Simulation summary

At the r2SCAN level, U2Re2Os (Cmcm) shows a net moment of 0.02 μB/atom.

At the r2SCAN level, KTl$_2$ (P6/mmm, hexagonal) shows a net moment of 0.00 μB/atom.

According to r2SCAN, Lu$_6$MnBi$_2$ (P-62m, hexagonal) has a net moment of 0.06 μB/atom.

At the r2SCAN level, NaIr$_2$Ge$_2$ (I4/mmm, tetragonal) shows a net moment of 0.00 μB/atom.